Relaxed structures from a DFT study of the gas-phase protolysis Ti(NH2)3Br + NH3 → Ti(NH2)4 + HBr

They can include metastable forms and fragments. Learned potentials proposed many of the starting structures.

The reactants' complex (1 Br, 9 H, 4 N and 1 Ti atoms, singlet), relaxed in ωB97X-D3(BJ):
15
pbc="F F F"
Ti 0.331 -0.233 0.22
Br 0.3 -2.679 -0.054
N -0.934 0.578 1.381
H -0.726 0.73 2.358
H -1.798 1.039 1.134
N 1.843 -0.235 1.339
H 2.261 0.587 1.757
H 2.347 -1.07 1.605
N 0.974 0.836 -1.211
H 1.946 1.108 -1.268
H 0.435 1.32 -1.915
N -1.537 -0.43 -1.178
H -1.224 -0.918 -2.011
H -2.188 -1.045 -0.7
H -2.03 0.412 -1.458
